Simulation summary

- gas-phase reaction Ge(SiMe3)Cl3 → GeCl3 + SiMe3: PBE0-D3(BJ) Ge-Si bond length to the leaving ligand in the reactant 2.392 Å, total Wiberg-Mayer bond order to the dissociating ligand 0.80, relaxed bond stiffness (inverse compliance) of the bond being cleaved 148 N/m, q_Bader(leaving ligand) in the reactant 0.62 e, electronic dissociation energy to frozen fragments 333 kJ/mol
- gas-phase reaction Ge(SiMe3)4 → Ge(SiMe3)3 + SiMe3: PBE0-D3(BJ) Ge-Si bond length to the leaving ligand in the reactant 2.376 Å, total Wiberg-Mayer bond order to the dissociating ligand 0.92, relaxed bond stiffness (inverse compliance) of the bond being cleaved 153 N/m, q_Bader(leaving ligand) in the reactant 0.19 e, electronic dissociation energy to frozen fragments 316 kJ/mol